Computed values

* TiAgAl2 (space group P-6m2): r2SCAN meta-GGA resistivity times mean free path, ρλ (in the basal plane) 13.37 10⁻¹⁶ Ω m², resistivity times mean free path, ρλ (along c) 40.64 10⁻¹⁶ Ω m², Poisson's ratio (Hill average) 0.256, longitudinal speed of sound in a polycrystal 6.170 km/s, transverse speed of sound in a polycrystal 3.533 km/s, elastic Debye temperature 461.0 K
* MoSi2-type Ti₂Pd, +1.5% (001) biaxial strain: DFT (PBEsol) resistivity times mean free path, ρλ (in the basal plane) 10.02 10⁻¹⁶ Ω m², resistivity times mean free path, ρλ (along c) 14.86 10⁻¹⁶ Ω m², energy relative to the unstrained cell 4.218 meV/atom, mean in-plane stress, positive in tension 2.984 GPa
* beta-tin (space group I4₁/amd, tetragonal), pressurized to 8 GPa: DFT (PBE) resistivity times mean free path, ρλ (in the basal plane) 7.588 10⁻¹⁶ Ω m², resistivity times mean free path, ρλ (along c) 8.739 10⁻¹⁶ Ω m²
* beta′-AuZn, -0.5% uniaxial deformation along [111]: DFT (PBE) resistivity times mean free path, ρλ (in the basal plane) 8.488 10⁻¹⁶ Ω m², resistivity times mean free path, ρλ (along c) 8.163 10⁻¹⁶ Ω m², energy relative to the unstrained cell 0.213 meV/atom, uniaxial stress, positive in tension -0.851 GPa
* kotulskite (palladium monotelluride), -1.5% (0001) biaxial strain: DFT (PBEsol) resistivity times mean free path, ρλ (in the basal plane) 12.70 10⁻¹⁶ Ω m², resistivity times mean free path, ρλ (along c) 6.862 10⁻¹⁶ Ω m², energy relative to the unstrained cell 5.407 meV/atom, mean in-plane stress, positive in tension -2.686 GPa
* ZrTiN2 (space group P-6m2): r2SCAN meta-GGA resistivity times mean free path, ρλ (in the basal plane) 24.40 10⁻¹⁶ Ω m², resistivity times mean free path, ρλ (along c) 8.148 10⁻¹⁶ Ω m²
* omega-titanium, pressurized to 12 GPa: DFT (PBE) resistivity times mean free path, ρλ (in the basal plane) 11.87 10⁻¹⁶ Ω m², resistivity times mean free path, ρλ (along c) 12.87 10⁻¹⁶ Ω m²
* TiMo₂ (space group I4/mmm, tetragonal), using the WMo₂ cell parameters: DFT (PBEsol) resistivity times mean free path, ρλ (in the basal plane) 5.954 10⁻¹⁶ Ω m², resistivity times mean free path, ρλ (along c) 13.17 10⁻¹⁶ Ω m²
* B2 rhodium aluminide (space group Pm-3m, cubic), -0.5% uniaxial deformation along [111]: DFT (PBEsol) resistivity times mean free path, ρλ (in the basal plane) 16.72 10⁻¹⁶ Ω m², resistivity times mean free path, ρλ (along c) 17.14 10⁻¹⁶ Ω m², energy relative to the unstrained cell 0.328 meV/atom, uniaxial stress, positive in tension -1.568 GPa
* CaCuO2 (space group P4/mmm), at 20 GPa: DFT (PBE) resistivity times mean free path, ρλ (in the basal plane) 11.50 10⁻¹⁶ Ω m², resistivity times mean free path, ρλ (along c) 406.1 10⁻¹⁶ Ω m²
* CaF2-type nickel disilicide, -0.75% uniaxial deformation along [001]: DFT (PBEsol) resistivity times mean free path, ρλ (in the basal plane) 12.74 10⁻¹⁶ Ω m², resistivity times mean free path, ρλ (along c) 13.50 10⁻¹⁶ Ω m², energy relative to the unstrained cell 0.174 meV/atom, uniaxial stress, positive in tension -0.558 GPa
* hexagonal molybdenum phosphide: LDA (VWN) resistivity times mean free path, ρλ (in the basal plane) 12.47 10⁻¹⁶ Ω m², resistivity times mean free path, ρλ (along c) 8.976 10⁻¹⁶ Ω m²
* rock-salt TaC (space group Fm-3m), +1% biaxial strain in the (001) plane, other dimensions held: r2SCAN meta-GGA resistivity times mean free path, ρλ (in the basal plane) 7.095 10⁻¹⁶ Ω m², resistivity times mean free path, ρλ (along c) 7.097 10⁻¹⁶ Ω m², energy relative to the unstrained cell 6.078 meV/atom, mean in-plane stress, positive in tension 8.550 GPa
* Ti₂VC₂N (space group I4mm, tetragonal): DFT (PBEsol) resistivity times mean free path, ρλ (in the basal plane) 8.376 10⁻¹⁶ Ω m², resistivity times mean free path, ρλ (along c) 11.83 10⁻¹⁶ Ω m², Poisson's ratio (Hill average) 0.211, longitudinal speed of sound in a polycrystal 10.26 km/s, transverse speed of sound in a polycrystal 6.205 km/s, elastic Debye temperature 971.0 K
* gamma-molybdenum monocarbide (space group P-6m2, hexagonal): DFT (PBEsol) resistivity times mean free path, ρλ (in the basal plane) 15.11 10⁻¹⁶ Ω m², resistivity times mean free path, ρλ (along c) 18.43 10⁻¹⁶ Ω m²
* yttrium diboride (YB₂) (space group I4/mmm, tetragonal), using the YC₂ cell parameters: DFT (PBEsol) resistivity times mean free path, ρλ (in the basal plane) 13.97 10⁻¹⁶ Ω m², resistivity times mean free path, ρλ (along c) 5.381 10⁻¹⁶ Ω m²
* MoGe (space group P-6m2, hexagonal): DFT (PBEsol) resistivity times mean free path, ρλ (in the basal plane) 24.23 10⁻¹⁶ Ω m², resistivity times mean free path, ρλ (along c) 13.29 10⁻¹⁶ Ω m²
* InAuPdSb (space group P3m1, trigonal), using the InAuCuSb cell parameters: DFT (PBEsol) resistivity times mean free path, ρλ (in the basal plane) 10.00 10⁻¹⁶ Ω m², resistivity times mean free path, ρλ (along c) 17.93 10⁻¹⁶ Ω m²
* body-centered cubic rubidium, +0.8% (111) biaxial strain: vdW-DF-cx resistivity times mean free path, ρλ (in the basal plane) 21.95 10⁻¹⁶ Ω m², resistivity times mean free path, ρλ (along c) 22.14 10⁻¹⁶ Ω m², energy relative to the unstrained cell 0.229 meV/atom, mean in-plane stress, positive in tension 0.082 GPa
* HfNbC2 (space group P-3m1), on the lattice of TaNbC2: DFT (PBEsol) resistivity times mean free path, ρλ (in the basal plane) 11.04 10⁻¹⁶ Ω m², resistivity times mean free path, ρλ (along c) 15.86 10⁻¹⁶ Ω m²
* B2 ScAg, +1% uniaxial deformation along [001]: DFT (PBEsol) resistivity times mean free path, ρλ (in the basal plane) 10.50 10⁻¹⁶ Ω m², resistivity times mean free path, ρλ (along c) 9.859 10⁻¹⁶ Ω m², energy relative to the unstrained cell 0.087 meV/atom, uniaxial stress, positive in tension 0.297 GPa
* PtAl (space group I4₁/amd, tetragonal), using the PtCu cell parameters: r2SCAN meta-GGA resistivity times mean free path, ρλ (in the basal plane) 11.65 10⁻¹⁶ Ω m², resistivity times mean free path, ρλ (along c) 13.73 10⁻¹⁶ Ω m²
* NbGe₃ (space group I4/mmm, tetragonal), using the NbGa₃ cell parameters: DFT (PBEsol) resistivity times mean free path, ρλ (in the basal plane) 7.634 10⁻¹⁶ Ω m², resistivity times mean free path, ρλ (along c) 7.011 10⁻¹⁶ Ω m²
* bcc lithium metal, -1.6% (001) biaxial strain: WC resistivity times mean free path, ρλ (in the basal plane) 9.409 10⁻¹⁶ Ω m², resistivity times mean free path, ρλ (along c) 9.452 10⁻¹⁶ Ω m²